Calculated properties

At the RPBE level, a single molybdenum adatom on two pseudomorphic layers of Nb on Mo(110) (remark: the same calculation in r2SCAN+rVV10 missed its lab check on metal adatoms; the added element's arrangement is assumed) shows an adatom adsorption energy, E_ads = E(slab+atom) − E(slab) − E(atom) of -3.758 eV.